{"compound": "the reaction MoCp2Cl* → MoCpCl* + (Cp)* on Mo(110)", "method": "RPBE//rev-vdW-DF2", "remark": "this method puts whole depositions too far uphill", "energy change of the surface reaction, each species adsorbed on its own [eV]": -0.71}
{"compound": "germanium", "system": "Cr(Ge), net magnetization 2 μB (q = 0), 3 μB (q = -1)", "method": "r2SCAN meta-GGA", "remark": "may be a broken-symmetry spin state", "ΔQ (0/-1) [amu^½ Å]": 3.05, "max. atomic displacement, 0/-1 [angstrom]": 0.15}
{"compound": "reaction cyclo[C(CH2CH3)CH2CH2CHCH]* → EtCpH* + H* on Ni/Si-terminated NiSi(111)", "system": "EtCpH: 1-ethylcyclopentadiene", "method": "harmonic transition-state theory on r2SCAN+rVV10//rev-vdW-DF2", "remark": "the same calculation in rev-vdW-DF2 missed its lab check on barriers", "log₁₀ of the forward rate constant kf (s⁻¹) at 200 °C": 0.6, "log₁₀ of the forward rate constant kf (s⁻¹) at 300 °C": 2.8, "log₁₀ of the forward rate constant kf (s⁻¹) at 400 °C": 4.3, "log10 of the reverse rate coefficient in s⁻¹ per surface site at 300 °C, for unit coverages of the reacting species": 3.5}
{"compound": "iPrOH adsorbed on AlN(0001), with NH2 on three in four of the top Al atoms and NH3 on the rest", "system": "associative (non-dissociative) adsorption at 1.00 nm⁻²", "method": "HSE06-D3//r2SCAN+rVV10", "remark": "not checked against measurements; the slab has an unscreened polarization field", "adsorption energy (negative if bound) [eV]": -0.50}